Calculated properties

1. MgGa$_2$Bi [P4/mmm]: r2SCAN 4s-projected local density of states at the Fermi level per eV per gallium atom 0.095, 4p-projected local density of states at the Fermi level per eV per gallium atom 0.27, 6s-projected local density of states at the Fermi level per eV per bismuth atom 0.038, 6p-projected local density of states at the Fermi level per eV per bismuth atom 0.33
2. MgTaB$_4$ [P6/mmm]: r2SCAN 5d-projected local density of states at the Fermi level per eV per tantalum atom 0.72, 2p-projected local density of states at the Fermi level per eV per boron atom 0.16
3. Sr$_8$IrPd$_2$ [C2/m]: r2SCAN+rVV10 4d-projected local density of states at the Fermi level per eV per strontium atom 0.49, 5d-projected local density of states at the Fermi level per eV per iridium atom 0.14, 4d-projected local density of states at the Fermi level per eV per palladium atom 0.085
4. CaPtSb [Pnma]: r2SCAN 3d-projected local density of states at the Fermi level per eV per calcium atom 0.30, 5d-projected local density of states at the Fermi level per eV per platinum atom 0.32, 5s-projected local density of states at the Fermi level per eV per antimony atom 0.028, 5p-projected local density of states at the Fermi level per eV per antimony atom 0.49
5. Tm [Fm$\bar{3}$m]: r2SCAN 5d-projected local density of states at the Fermi level per eV per thulium atom 1.32
6. Sc$_4$Bi$_2$AsTe [P2/m]: r2SCAN+rVV10 3d-projected local density of states at the Fermi level per eV per scandium atom 0.54, 6s-projected local density of states at the Fermi level per eV per bismuth atom 0.002, 6p-projected local density of states at the Fermi level per eV per bismuth atom 0.092, 4s-projected local density of states at the Fermi level per eV per arsenic atom 0.003, 4p-projected local density of states at the Fermi level per eV per arsenic atom 0.050, 5s-projected local density of states at the Fermi level per eV per tellurium atom 0.004
7. LaPdGeSi [Cmcm]: r2SCAN 5d-projected local density of states at the Fermi level per eV per lanthanum atom 0.51, 4f-projected local density of states at the Fermi level per eV per lanthanum atom 0.083, 4d-projected local density of states at the Fermi level per eV per palladium atom 0.18, 4s-projected local density of states at the Fermi level per eV per germanium atom 0.047, 4p-projected local density of states at the Fermi level per eV per germanium atom 0.28, 3p-projected local density of states at the Fermi level per eV per silicon atom 0.27
8. MoMnNi$_6$ [P4/mmm]: r2SCAN 4d-projected local density of states at the Fermi level per eV per molybdenum atom 0.91, 3d-projected local density of states at the Fermi level per eV per manganese atom 0.052, 3d-projected local density of states at the Fermi level per eV per nickel atom 0.27
9. Tl$_2$CrPaS$_4$ [P2/m]: r2SCAN 6s-projected local density of states at the Fermi level per eV per thallium atom 0.010, 6p-projected local density of states at the Fermi level per eV per thallium atom 0.21, 3d-projected local density of states at the Fermi level per eV per chromium atom 0.57, 6d-projected local density of states at the Fermi level per eV per protactinium atom 0.19, 5f-projected local density of states at the Fermi level per eV per protactinium atom 0.53, 3p-projected local density of states at the Fermi level per eV per sulfur atom 0.069
10. Y$_5$P$_4$Se [C2/m]: r2SCAN 4d-projected local density of states at the Fermi level per eV per yttrium atom 0.29, 3p-projected local density of states at the Fermi level per eV per phosphorus atom 0.059, 4p-projected local density of states at the Fermi level per eV per selenium atom 0.043
11. Ba$_2$SrGa$_2$ [Immm]: r2SCAN 5d-projected local density of states at the Fermi level per eV per barium atom 0.57, 4d-projected local density of states at the Fermi level per eV per strontium atom 0.43, 4s-projected local density of states at the Fermi level per eV per gallium atom 0.013, 4p-projected local density of states at the Fermi level per eV per gallium atom 0.47
12. LaCu$_4$Au [F$\bar{4}$3m]: r2SCAN 5d-projected local density of states at the Fermi level per eV per lanthanum atom 0.71, 4f-projected local density of states at the Fermi level per eV per lanthanum atom 0.082, 3d-projected local density of states at the Fermi level per eV per copper atom 0.12, 5d-projected local density of states at the Fermi level per eV per gold atom 0.039
13. NbVC$_2$ [R$\bar{3}$m]: r2SCAN 4d-projected local density of states at the Fermi level per eV per niobium atom 0.34, 3d-projected local density of states at the Fermi level per eV per vanadium atom 0.94, 2p-projected local density of states at the Fermi level per eV per carbon atom 0.13
14. TiRhIr$_2$Al$_4$ [R$\bar{3}$m]: r2SCAN 3d-projected local density of states at the Fermi level per eV per titanium atom 1.66, 4d-projected local density of states at the Fermi level per eV per rhodium atom 0.29, 5d-projected local density of states at the Fermi level per eV per iridium atom 0.28, 3p-projected local density of states at the Fermi level per eV per aluminum atom 0.13
15. BaInN [C2/m]: r2SCAN+rVV10 5d-projected local density of states at the Fermi level per eV per barium atom 0.26, 5s-projected local density of states at the Fermi level per eV per indium atom 0.010, 5p-projected local density of states at the Fermi level per eV per indium atom 0.25, 2p-projected local density of states at the Fermi level per eV per nitrogen atom 0.21
16. Pd4SnAs [Pnma]: r2SCAN 4d-projected local density of states at the Fermi level per eV per palladium atom 0.18, 5s-projected local density of states at the Fermi level per eV per tin atom 0.059, 5p-projected local density of states at the Fermi level per eV per tin atom 0.30, 4s-projected local density of states at the Fermi level per eV per arsenic atom 0.080, 4p-projected local density of states at the Fermi level per eV per arsenic atom 0.35
17. HfMoAg [P4/nmm]: r2SCAN 5d-projected local density of states at the Fermi level per eV per hafnium atom 0.52, 4d-projected local density of states at the Fermi level per eV per molybdenum atom 0.33, 4d-projected local density of states at the Fermi level per eV per silver atom 0.033
18. Sc6WSb2 [P-62m]: r2SCAN 3d-projected local density of states at the Fermi level per eV per scandium atom 0.46, 5d-projected local density of states at the Fermi level per eV per tungsten atom 0.070, 5s-projected local density of states at the Fermi level per eV per antimony atom 0.006, 5p-projected local density of states at the Fermi level per eV per antimony atom 0.049
19. MnPd$_{15}$Au$_4$ [P4/mmm]: r2SCAN 3d-projected local density of states at the Fermi level per eV per manganese atom 0.12, 4d-projected local density of states at the Fermi level per eV per palladium atom 1.07, 5d-projected local density of states at the Fermi level per eV per gold atom 0.16
20. Pt$_3$Cu$_3$Zn$_2$ [Pmmm]: r2SCAN 5d-projected local density of states at the Fermi level per eV per platinum atom 0.25, 3d-projected local density of states at the Fermi level per eV per copper atom 0.090, 3d-projected local density of states at the Fermi level per eV per zinc atom 0.011
21. BaThTe$_4$ [C2/m]: r2SCAN+rVV10 5d-projected local density of states at the Fermi level per eV per barium atom 0.018, 6d-projected local density of states at the Fermi level per eV per thorium atom 0.030, 5f-projected local density of states at the Fermi level per eV per thorium atom 0.079, 5s-projected local density of states at the Fermi level per eV per tellurium atom 0.004, 5p-projected local density of states at the Fermi level per eV per tellurium atom 0.089
22. Cu5ZnGa2 [I4/mmm]: r2SCAN 3d-projected local density of states at the Fermi level per eV per copper atom 0.084, 3d-projected local density of states at the Fermi level per eV per zinc atom 0.007, 4s-projected local density of states at the Fermi level per eV per gallium atom 0.081, 4p-projected local density of states at the Fermi level per eV per gallium atom 0.28
23. TaCrP [P$\bar{6}$2m]: r2SCAN 5d-projected local density of states at the Fermi level per eV per tantalum atom 0.45, 3d-projected local density of states at the Fermi level per eV per chromium atom 0.83, 3p-projected local density of states at the Fermi level per eV per phosphorus atom 0.071
24. Rh$_3$S$_8$ [P2$_1$/c]: r2SCAN 4d-projected local density of states at the Fermi level per eV per rhodium atom 0.70, 3p-projected local density of states at the Fermi level per eV per sulfur atom 0.17